DFT results

half-Heusler SnNiTi | r²SCAN with independent particles and HSE06's gap | maximum theoretical power conversion efficiency (PCE) of a solar absorber layer 30 nm thick: 6.9 %
AuRbBr₃ [#12] | r²SCAN+rVV10 with independent particles and HSE06's gap (remark: on HSE06's gap) | maximum theoretical power conversion efficiency (PCE) of a solar absorber layer 30 nm thick: 16.2 % | linear absorption coefficient at a wavelength of 589 nm: 34.35 per μm